Simulation summary

Crystal & System & Functional & Shortest bond between an Ru atom of the adsorbate and an Ru atom of the surface [Å] & Nearest-neighbour C_ads–Ru_surf distance [Å] & Nearest-neighbour H_ads–Ru_surf distance [Å] & Nearest-neighbour O_ads–Ru_surf distance [Å] & r_max(C–C), adsorbate-internal bonds [Å] & d_Ru–C of the adsorbed species [Å] \\
\hline
RuO(chd) adsorbed on Ru(0001) & chd: 1,3-cyclohexadiene & rev-vdW-DF2 & 2.35 & 2.19 & 2.00 & 1.99 & 1.53 & 2.08 \\